| compound | system | theory | remark | lower limit of log10 of the uptake-rate ratio Cu(100)/SiO2 at 150 °C | lower limit of log10 of the uptake-rate ratio Cu(100)/SiO2 at 250 °C | upper estimate of log10 of the uptake rate on Cu(100) relative to SiO2 at 150 °C | upper estimate of log10 of the uptake rate on Cu(100) relative to SiO2 at 250 °C |
|---|---|---|---|---|---|---|---|
| bare copper(100) versus amorphous SiO2, OH coverage 4.1 nm⁻² | initial uptake of HfCl4 after the inhibitor (dimethylamino)trimethylsilane (100 Pa; a full layer wherever it stays), precursor at 10 Pa | transition-state theory on r2SCAN+rVV10 (no better than guessing on published processes) | this method missed its lab check on sticking probabilities; first steps on ideal surfaces, not a film's selectivity; one patch of a glass that a learned potential made; the limits are for a further step that takes 1 s or no time; the slab has a lower form; this approach missed its lab check on selectivity; uptake on Cu(100) is rough; uptake on SiO2 may be too high | 9.3 | 5.4 | 10.7 | 9.1 |